[CuBr(H2O)3] in aqueous solution, distorted tetrahedral, singlet
functional: B3LYP-D4/C-PCM with no outer waters
bond length from Cu to Br: 2.358 Å
shortest bond length from Cu to water: 2.218 Å
longest bond length from Cu to water: 2.244 Å